Simulation summary

Calculations on O3 adsorbed on α-cristobalite SiO2(101) with 2.4 OSiMe3 and 2.4 OH per nm² (coverage 0.61 per nm², intact) with r2SCAN+rVV10 (remark: one of several forms of this termination; at best metastable, as a reacted form is lower in r2SCAN+rVV10) yield a shortest H-bond distance r(H···O), surface-donated of 2.03 Å and a largest change in O-O bond length on adsorption of 0.010 Å.